First-principles data

Calculations on neutral V(P) (9-fold site) in Ni6P4Sc (P-6m2) (33-atom cell, chemical potentials of the pure elements) with DFT-r2SCAN yield a ΔE_f of 2.3 eV.

Calculations on LuS2 (C2/m) with DFT-r2SCAN yield an atomic volume of 22 A^3/atom.

Calculations on the (10-10) surface of Au3Cu3Ga (P63/m) (12.5 Å film) with vdW-DF-cx yield a work function of 4.6 eV.

With PET-OMAD-S (machine-learned potential), we obtain for Y3ZnAg2 (P-3m1) a Voigt–Reuss–Hill shear modulus of 27.90 GPa, a polycrystalline Young's modulus (Hill) of 73.54 GPa, a maximum zone-centre vibrational frequency of the computational cell of 145.1 cm-1, an enthalpy of mixing ΔH_mix from the Pm-3m end members YAg and YZn of -1.800 meV/atom, a Poisson's ratio (Voigt–Reuss–Hill average) of 0.318 and a longitudinal sound speed in the polycrystalline material of 3.950 km s⁻¹.

With PBEsol+SOC, we obtain for F6NiSn2 (P-3) a magnetic moment per atom of 0.2 Bohr magnetons per atom.

With PET-OMat-S (machine-learned potential), we obtain for a (110)-oriented MgAgAs-type ErNiSb surface (film thickness 4.4 Å) a surface energy γ of 1.1 J/m^2.

Calculations on Bi3Se3Te (P21/m) with DFT-HSE06 (remark: doubtful: it includes the strain energy of another functional's geometry) yield an E_f of -0.2 eV atom⁻¹.

Calculations on neutral Al(Au) (4-fold site) in AlAu4P10 (R3m) (30-atom cell, chemical potentials of the pure elements) with rMS-RPBEl (remark: doubtful: it includes the strain energy of another functional's geometry) yield a ΔE_f of 0.1 eV.

Calculations on a (0001)-oriented Zn3Zr surface (P63/mmc) (film thickness 4.3 Å) with WC (remark: doubtful) yield a D(E) averaged from about 0.2 eV below to about 0.2 eV above E_F of 0.844 states/eV per atom.

With DFT-PBEsol, we obtain for GaNiV4 (Cmmm) (remark: without LO-TO splitting) an ω_max(Γ) of 326 cm-1.

With DFT-r2SCAN, we obtain for a (100)-oriented Ir2NpSi2 surface (P4/nmm) (film thickness 8.2 Å) (remark: not the ground state) a D(E) averaged from about 0.2 eV below to about 0.2 eV above E_F of 0.852 states/eV per atom, a spin polarisation near the Fermi level of 51.47 % and a largest atomic spin magnetic moment of 3.745 Bohr magnetons.

With DFT-PBEsol, we obtain for ordered Hg0.5Zn0.5S0.5Se0.5 (R3m) an atomic volume of 24 A^3/atom.

Calculations on Au(Zn) (next to 8 Y and 6 Zn) in RhY6Zn5 (C2/m) (1/15 substitution) with DFT-PBEsol yield a D(E) averaged from about 0.4 eV below to about 0.4 eV above E_F of 0.677 states/eV per atom.

With DFT-r2SCAN, we obtain for Ga4Al2P4SbAs (Cmmm) an atomic volume of 18 A^3/atom.

With DFT-PBEsol, we obtain for MgPbSe3Sn (P3m1) a min. optical phonon freq. at Γ (imag. as negative) of 55.74 cm-1.

Calculations on a (100)-oriented AgCuOTe surface (P4/nmm) (film thickness 7.5 Å) with DFT-PBEsol (remark: doubtful: this method may have relaxed the cell to another structure than the given one) yield a work function of 5.0 eV.

Calculations on HgK2SnTe4 (I-42m) with DFT-HSE06 yield an E_f of -0.7 eV atom⁻¹.

Calculations on Hf(Ta) in Al6TaV (P4/mmm) (1/4 substitution) with DFT-HSE06 (remark: doubtful: it includes the strain energy of another functional's geometry) yield a substitution energy E_sub of 0.1 eV.

With DFT-HSE06, we obtain for a (001)-oriented CuHf2Si4 surface (Cmcm) (film thickness 7.3 Å) a computed electronic band gap of 0.0 eV.

With DFT-PBEsol, we obtain for Cl5Cs2MoO (I4mm) a min. optical phonon freq. at Γ (imag. as negative) of 19.76 cm-1.

Calculations on Ru substituting for Ti in karrooite (MgTi2O5) (Cmcm) (1 in 12) with r2SCAN+D3(BJ) yield a computed HOMO-LUMO gap of 0.893 eV.

With HSE06+D3, we obtain for a 2D sheet of Cl6Li2Te (P-31m) (2 ML) a computed electronic band gap of 3.7 eV.

As measured, O2Si (amorphous) has an electron affinity of 0.9 eV (300 K, approximate). With DFT-r2SCAN, we obtain for a (100)-oriented rutile-type O2Si surface (film thickness 10.5 Å) an electron affinity χ of 3.5 eV.

With DFT-HSE06, we obtain for a (110)-oriented Pb3S3Se2Sn2 surface (I4mm) (film thickness 8.9 Å) a computed electronic band gap of 1.2 eV.

With DFT-HSE06, we obtain for La5SnTe4 (I4/m) a D(E) averaged from about 0.4 eV below to about 0.4 eV above E_F of 0.441 states/eV per atom.

Calculations on Ge2NiPd2V (P-4m2) with optPBE-vdW yield a D(E) averaged from about 0.4 eV below to about 0.4 eV above E_F of 0.877 states/eV per atom, a spin polarisation near the Fermi level of -7.78 % and a largest atomic spin magnetic moment of 1.527 Bohr magnetons.

With DFT-HSE06, we obtain for neutral V(O) (site 1 of 3) in Ba4C2CuNaO10 (I-42m) (36-atom simulation cell) a computed widest DOS gap near the Fermi level E_F of 1.743 eV and a computed HOMO-LUMO gap of 1.743 eV.

Calculations on Ba9In4 (I4/m) with HISS yield a D(E) averaged from about 0.4 eV below to about 0.4 eV above E_F of 0.996 states/eV per atom.

Calculations on a (100)-oriented NbNiRh surface (Amm2) (film thickness 17.3 Å) with DFT-PBEsol yield a surface energy γ of 2.6 J/m^2.

With DFT-PBEsol, we obtain for Cr substituting for Mn in TaMnIrRh (I-4m2) (1 in 8) a D(E) averaged from about 0.4 eV below to about 0.4 eV above E_F of 0.856 states/eV per atom, a spin polarisation near the Fermi level of -1.86 %, a net magnetic moment of the simulation cell (spin only) of 0.440 Bohr magnetons and a largest atomic spin magnetic moment of 2.739 Bohr magnetons.

Calculations on neutral O(i) in hexagonal B2Hf (24-atom simulation cell) with DFT-PBEsol yield a D(E) averaged from about 0.4 eV below to about 0.4 eV above E_F of 0.150 states/eV per atom.

Calculations on a neutral Ge-on-Tl antisite in Tl2Cu2GeTe4 (Fmm2) (36-atom cell, from the pure elements) with r2SCAN+SOC (remark: doubtful: it includes the strain energy of another functional's geometry) yield a ΔE_f of 1.4 eV.